short-circuited Ru(0001)/Pca2_1-Hf0.5Zr0.5O2(111)/Ru(0001) heterostructure, 6 cation planes thick, ordered alloy, hcp Ru strained to fit the film, abrupt single-domain model, polarization counted from cubic fluorite, polarized from bottom to top, with one O vacancy just above cation plane 5 from the bottom (by its place in the cubic fluorite), on a site that is fourfold in the bulk, one per 45 Å², neutral cell | PBEsol with a finer k-mesh on r²SCAN+rVV10 geometries (remark: not checked against measurements) | vacancy formation energy (relative to O2 at 0 K, uncorrected) 5.63 eV
monoclinic zirconia (space group P21/c), Fe on the Zr site (FeZr), charge 0, spin 2, about C1 symmetry, nucleus: O with 1 Fe at 1.88 Å and 2 Zr at 2.10 Å, 1.88 Å from the atom with the most spin | r²SCAN on HSE06 geometries (remark: the ground state is unsure; in a test radical the isotropic part was over 25% off the all-electron value) | isotropic ¹⁷O hyperfine coupling a -5.36 MHz | axial ¹⁷O hyperfine coupling b (A∥ = a + 2b) 2.56 MHz
Cu adatom on the (210) surface of fcc Cu, larger 180-site slab cell, bulk-terminated surface | PBEsol (remark: not checked against measurements; this ideal face wouldn't be stable in equilibrium) | formation energy (against the bulk) 0.00 eV
reaction 1/6 AlH3(N(CH3)3)(g) + IrCl(CO)3(g) → Ir(s) + 1/6 AlCl3(g) + 1/6 N(CH3)3(g) + 3 CO(g) + 1/2 HCl(g) | RPBE//rev-vdW-DF2 (remark: this method missed its lab check, putting depositions too far uphill) | electronic reaction energy 1.52 eV | reaction free energy with each gas at 1 bar (200 °C) -0.36 eV | reaction free energy with each gas at 1 bar (300 °C) -0.71 eV | reaction free energy with each gas at 1 bar (400 °C) -1.06 eV